Crystal & System & Functional & Remark & Electronic adsorption energy ΔE_ads, exothermic negative [eV] \\
\hline
2,2,6,6-tetramethyl-3,5-heptanedione (enol) adsorbed on amorphous SiO2 with 4.1 Si-CH3 per nm² & molecular adsorbate, areal density 0.34 nm⁻² & rev-vdW-DF2//r2SCAN+rVV10 & not checked against measurements; one small patch, and a learned potential made the glass; at best metastable, as a reacted form is lower in r2SCAN+rVV10 & -0.63 \\
InMe3 adsorbed on Si(100)-(2×1), with one OH and one H on each dimer, and every OH on the same side of the row & molecular adsorbate, areal density 0.85 nm⁻² & HSE06-D3//r2SCAN+rVV10 & not checked against measurements & -0.92 \\